Simulation summary

compound & symmetry & method & calculated band gap [eV] \\
\hline
InCuO & P2_1/m, no. 11 & MS1 & 0.00 \\
ZrW2PtS8 & P3m1, no. 156 & HSE & 0.00 \\